r2SCAN + spin-orbit coupling run on K2Be2Si6O15 (No. 36) finished: valence-band spin splitting = 0.00 meV, magnitude of the conduction-band spin splitting = 0.00 meV
r2SCAN + spin-orbit coupling run on KThP3O10 (No. 19) finished: valence-band spin splitting = 3 meV, magnitude of the conduction-band spin splitting = 6 meV
r2SCAN + spin-orbit coupling run on Rb3ThF7 (No. 8) finished: valence-band spin splitting = 31 meV, spin-splitting parameter α of the valence band = 0.14 eV Å, magnitude of the conduction-band spin splitting = 0.00 meV
r2SCAN + spin-orbit coupling run on Rb2CaPbCl6 (No. 14) finished: valence-band spin splitting = 0.00 meV, spin-splitting parameter α of the valence band = 0.00 eV Å, magnitude of the conduction-band spin splitting = 0.00 meV, CB spin-splitting coefficient α = 0.00 eV Å
r2SCAN + spin-orbit coupling run on KLa2GaO5 (No. 140) finished: valence-band spin splitting = 0.00 meV, spin-splitting parameter α of the valence band = 0.00 eV Å, magnitude of the conduction-band spin splitting = 0.00 meV, CB spin-splitting coefficient α = 0.00 eV Å
r2SCAN + spin-orbit coupling run on Al2Si2O5(OH)4 (No. 9) finished: valence-band spin splitting = 0.00 meV, magnitude of the conduction-band spin splitting = 0.00 meV
r2SCAN + spin-orbit coupling run on Li4HfGeO6 (No. 5) finished: valence-band spin splitting = 0.00 meV, magnitude of the conduction-band spin splitting = 0.00 meV
r2SCAN + spin-orbit coupling run on CsTlCeBr6 (P-31c) finished: valence-band spin splitting = 0.00 meV, spin-splitting parameter α of the valence band = 0.00 eV Å, magnitude of the conduction-band spin splitting = 0.00 meV, CB spin-splitting coefficient α = 0.00 eV Å
r2SCAN + spin-orbit coupling run on C20H15BrN2OS (No. 2) finished: valence-band spin splitting = 0.00 meV, spin-splitting parameter α of the valence band = 0.00 eV Å, magnitude of the conduction-band spin splitting = 0.00 meV, CB spin-splitting coefficient α = 0.00 eV Å
r2SCAN + spin-orbit coupling run on Pb4GeTeS4 (No. 160) finished: valence-band spin splitting = 85 meV, spin-splitting parameter α of the valence band = 1.9 eV Å, magnitude of the conduction-band spin splitting = 85 meV, CB spin-splitting coefficient α = 1.9 eV Å
r2SCAN + spin-orbit coupling run on tellurium disulfide (No. 164) finished: valence-band spin splitting = 0.00 meV, spin-splitting parameter α of the valence band = 0.00 eV Å, magnitude of the conduction-band spin splitting = 0.00 meV, CB spin-splitting coefficient α = 0.00 eV Å
r2SCAN + spin-orbit coupling run on SrHf2F10 (C2/c) finished: valence-band spin splitting = 0.00 meV, spin-splitting parameter α of the valence band = 0.00 eV Å, magnitude of the conduction-band spin splitting = 0.00 meV, CB spin-splitting coefficient α = 0.00 eV Å
r2SCAN + spin-orbit coupling run on Cs2RbH3 (No. 139) finished: valence-band spin splitting = 0.00 meV, spin-splitting parameter α of the valence band = 0.00 eV Å, magnitude of the conduction-band spin splitting = 0.00 meV, CB spin-splitting coefficient α = 0.00 eV Å
r2SCAN + spin-orbit coupling run on Cs2TlCa2F7 (No. 139) finished: valence-band spin splitting = 0.00 meV, spin-splitting parameter α of the valence band = 0.00 eV Å, magnitude of the conduction-band spin splitting = 0.00 meV, CB spin-splitting coefficient α = 0.00 eV Å
r2SCAN + spin-orbit coupling run on C10H12N6O4S2 (No. 2) finished: valence-band spin splitting = 0.00 meV, spin-splitting parameter α of the valence band = 0.00 eV Å, magnitude of the conduction-band spin splitting = 0.00 meV, CB spin-splitting coefficient α = 0.00 eV Å
r2SCAN + spin-orbit coupling run on PtRhSbO6 (No. 163) finished: valence-band spin splitting = 0.00 meV, spin-splitting parameter α of the valence band = 0.00 eV Å, magnitude of the conduction-band spin splitting = 0.00 meV, CB spin-splitting coefficient α = 0.00 eV Å
r2SCAN + spin-orbit coupling run on NaBe2GaCl6 (No. 15) finished: valence-band spin splitting = 0.00 meV, spin-splitting parameter α of the valence band = 0.00 eV Å, magnitude of the conduction-band spin splitting = 0.00 meV, CB spin-splitting coefficient α = 0.00 eV Å
r2SCAN + spin-orbit coupling run on Sr(H2PO4)2 (No. 1) finished: valence-band spin splitting = 1 meV, magnitude of the conduction-band spin splitting = 0.00 meV
r2SCAN + spin-orbit coupling run on C10H6CrO5 (No. 2) finished: valence-band spin splitting = 0.00 meV, spin-splitting parameter α of the valence band = 0.00 eV Å, magnitude of the conduction-band spin splitting = 0.00 meV, CB spin-splitting coefficient α = 0.00 eV Å
r2SCAN + spin-orbit coupling run on Ru2AsP3 (No. 6) finished: valence-band spin splitting = 38 meV, magnitude of the conduction-band spin splitting = 13 meV
r2SCAN + spin-orbit coupling run on C9H17NO2 (No. 2) finished: valence-band spin splitting = 0.00 meV, spin-splitting parameter α of the valence band = 0.00 eV Å, magnitude of the conduction-band spin splitting = 0.00 meV, CB spin-splitting coefficient α = 0.00 eV Å
r2SCAN + spin-orbit coupling run on C18H17BrN2O2 (No. 4) finished: valence-band spin splitting = 0.00 meV, magnitude of the conduction-band spin splitting = 0.00 meV
r2SCAN + spin-orbit coupling run on TaTe4I (P-1) finished: valence-band spin splitting = 0.00 meV, spin-splitting parameter α of the valence band = 0.00 eV Å, magnitude of the conduction-band spin splitting = 0.00 meV, CB spin-splitting coefficient α = 0.00 eV Å
r2SCAN + spin-orbit coupling run on Sr7CaPt2O12 (R32) finished: valence-band spin splitting = 0.00 meV, magnitude of the conduction-band spin splitting = 5 meV